{"formula": "Cr2Pt9Cu", "sg": "I4/mmm", "case": "I4/mmm order with 56% unlike pairs", "xc": "DFT-PBEsol", "electronic DOS in a window of about ±0.4 eV centered on the Fermi energy [states/eV per atom]": 1.101, "near-E_F spin polarization [%]": 36.13, "maximum spin magnetic moment on a single atom [Bohr magnetons]": 2.463, "relative energy vs. P4/mmm ordering [meV per atom]": -1.539}
{"formula": "HfCrRuAl", "sg": "F-43m", "xc": "SevenNet-0 (machine-learned potential)", "bulk modulus B_0 [GPa]": 184}
{"formula": "TaPtS2Se2", "sg": "Cm", "xc": "r²SCAN+D3(BJ)", "heat of formation [eV atom⁻¹]": -0.7}
{"formula": "AgAu7CuSn2", "sg": "Cm", "xc": "DFT-r2SCAN", "electronic DOS in a window of about ±0.4 eV centered on the Fermi energy [states/eV per atom]": 0.305}
{"formula": "Sc2InS", "sg": "P6_3/mmc", "xc": "PET-OMat-S (machine-learned potential)", "heat of formation [eV atom⁻¹]": -1.2}
{"formula": "ScIn3AlN5", "sg": "Imm2", "case": "+1% biaxial strain in the (001) plane", "xc": "MACE-MPA-0 (machine-learned potential)", "strain energy per atom [meV per atom]": 1.113, "average of the two in-plane principal stresses (tension taken as positive) [GPa]": 1.196}
{"formula": "CsDyO2", "sg": "R-3m", "xc": "DFT-PBEsol", "density [g/cm3]": 7.530, "average nearest-neighbor distance [Å]": 2.496, "lattice constant a [Å]": 3.510, "lattice parameter c [Å]": 20.30, "average Cs-site bond length (6 nearest neighbors) [Å]": 3.037}
{"formula": "Ag4CdHgSn2S4Se4", "sg": "P1", "case": "at 1 GPa", "xc": "DFT-HSE06", "longest Sn–neighbour distance in the first coordination sphere [Å]": 2.539, "volumetric strain [%]": -1.896}
{"formula": "Tl2MnSiTe4", "sg": "I-42m", "xc": "DFT-r2SCAN", "electron effective mass [m_e]": 0.43}
{"formula": "α-UH2O4", "case": "+3% biaxial strain in the (100) plane, other dimensions held", "xc": "DFT-PBEsol", "remark": "without LO-TO splitting", "top zone-centre optical mode [1/cm]": 3352}
{"formula": "Fe5Al3", "sg": "Im-3m", "case": "-1% biaxial strain in the (001) plane", "xc": "DFT-r2SCAN", "remark": "doubtful", "μ_orb of the most magnetic element [Bohr magnetons]": 0.066, "strain energy per atom [meV per atom]": -4.045, "average of the two in-plane principal stresses (tension taken as positive) [GPa]": 4.574}
{"formula": "ZrS2", "sg": "P6_3mc", "xc": "rev-vdW-DF2", "electron effective mass [m_e]": 0.66}
{"formula": "C5H4N2O3Se2", "sg": "P-1", "xc": "r²SCAN+D3(BJ)", "mean atomic volume [Å^3/atom]": 12}
{"formula": "Cu3AsTe4", "sg": "Pm", "xc": "DFT-r2SCAN", "density [g/cm3]": 6.034, "average nearest-neighbor distance [Å]": 2.556, "lattice constant a [Å]": 6.970, "unit-cell parameter b [Å]": 4.230, "lattice parameter c [Å]": 7.242, "conventional unit cell angle β [deg]": 90.09}
{"formula": "Cd3Zn3S4Se2", "sg": "C2/m", "xc": "MGGAC", "electron effective mass [m_e]": 0.51}
{"formula": "pyrite-type PdS2", "sg": "Pa-3", "case": "at 4 GPa", "xc": "rMS-RPBEl", "electronic DOS in a window of about ±0.4 eV centered on the Fermi energy [states/eV per atom]": 0.554}